First-principles data

We ran optB88-vdW on the (10-10) facet of In₃Ga₄Ge₂ in P-62m (18.8 Å film) (remark: doubtful: it includes the strain energy of another functional's geometry) and found that its surface energy is 0.49 J/m2.
We ran r2SCAN meta-GGA on a Sn-on-vanadium substitution (site 1 of 3) in HfZr₃V₃N₇ in R3m (16.7% Sn) and found that its lattice volume change on a per-atom basis is 7.713 %.
When Ti₂AgAl₅ in P4/mmm is calculated with r2SCAN meta-GGA, the a-axis length is 4.020 Å and the c-axis lattice parameter is 7.805 Å.
When a neutral Nb vacancy (site 2 of 6) in Nb14WRh in Cmmm (32-atom cell) is calculated with r2SCAN meta-GGA, the average outward relaxation of the first-neighbor shell around the defect is -0.050 Å and the largest atomic shift in the host crystal is 0.057 Å.
When the (100) facet of NiAgIn₂ in Imm2 (8.8 Å film) is calculated with r2SCAN+rVV10, the surface energy is 1.14 J/m2.
We ran DFT (PBEsol) on the (001) facet of CaCuO₂ in Cmcm (3.8 Å film) and found that its IP is 4.64 eV.
When a neutral missing Zn atom (next to 12 Zn) in HfAgZn₁₄ in Amm2 (32-atom cell) is calculated with r2SCAN meta-GGA, the average outward relaxation of the first-neighbor shell around the defect is -0.121 Å and the largest atomic shift in the host crystal is 0.560 Å.
When the (110) surface of Ti2NbCN2 in I4/mmm (8.6 Å film) is calculated with DFT (PBEsol), the work function φ is 3.23 eV.
We ran DFT (PBEsol) on Ir₄Cu₃Pd in C222 and found that its average DOS within approximately ±0.4 eV of the Fermi level is 0.924 states/eV per atom, its arithmetic mean of the Voigt and Reuss shear moduli is 106.1 GPa, its aggregate Young's modulus Y (VRH) is 282.4 GPa, its highest phonon frequency at q = 0 for the cell used in the calculation is 246.4 cm^-1, its IrCu–IrPd mixing energy (I41/amd endmembers as reference) is -10.28 meV per atom and its VRH Poisson's ratio is 0.331.
When Ti3Co4Ni2Al3 in P4mm is calculated with r2SCAN meta-GGA (remark: doubtful), the average DOS within approximately ±0.4 eV of the Fermi level is 0.604 states/eV per atom, the near-E_F spin polarization is 14.34 % and the largest atomic spin magnetic moment is 1.439 Bohr magnetons.
We ran BLYP on a neutral missing N atom (3-fold site) in HPN₂ in P2₁2₁2₁ (32-atom cell) and found that its net spin magnetic moment per cell is 1 Bohr magnetons and its largest atomic spin magnetic moment is 0.242 Bohr magnetons.
We ran r2SCAN meta-GGA on the (010) facet of La₅CoAu₂ in Pbam (18.6 Å film) and found that its average DOS within approximately ±0.2 eV of the Fermi level is 0.969 states/eV per atom.
When a neutral missing Cu atom in NiCu in P6₃/mmc (36-atom cell) is calculated with r2SCAN+rVV10, the average DOS within approximately ±0.4 eV of the Fermi level is 1.177 states/eV per atom.
When YPtGa₄ in Cmcm is calculated with GAM, the theoretical band gap is 0.00 eV.
When K₂TiBr₄I₂ in C2/m is calculated with r2SCAN meta-GGA, the volume per atom is 35.0 Å³/atom.
When Pt₄S₃Se₅ in Cm is calculated with HSE06+D3, the theoretical band gap is 0.44 eV.
We ran AM05 on Ba₂CdH₆ in I4/mmm and found that its theoretical max. energy gap near E_F is 1.163 eV and its theoretical energy separation between the highest filled and lowest empty states is 1.163 eV.
When MgMnAu₁₄ in P4/mmm is calculated with DFT-LDA, the average DOS within approximately ±0.4 eV of the Fermi level is 0.353 states/eV per atom, the near-E_F spin polarization is -18.20 % and the largest atomic spin magnetic moment is 4.101 Bohr magnetons.
When W₂GeSi₃ in Immm is calculated with SevenNet-l3i5 (machine-learned potential), the incompressibility is 220 GPa.
We ran DFT-LDA on Y substituting for Ti in TiGeSe6 in P-1 (1 in 4) (remark: doubtful: it includes the strain energy of another functional's geometry) and found that its energy of substitution is 0.17 eV.
When Ta₂Mn₃Si in P6₃/mmc is calculated with r2SCAN meta-GGA (remark: doubtful), the formation energy is -0.35 eV atom⁻¹.
When a Re-on-Li substitution in ferroelectric LiTaO₃ in R3c (1 in 8) is calculated with vdW-DF3-opt2 (remark: doubtful: it includes the strain energy of another functional's geometry), the energy of substitution is 5.33 eV.
We ran HSEsol on the (110) surface of VPtGa in I4mm (5.9 Å film) and found that its average DOS within approximately ±0.2 eV of the Fermi level is 0.404 states/eV per atom.
We ran r2SCAN+rVV10 on SrIrZn₂ in R-3m (remark: doubtful: it includes the strain energy of another functional's geometry) and found that its formation energy is -0.32 eV atom⁻¹.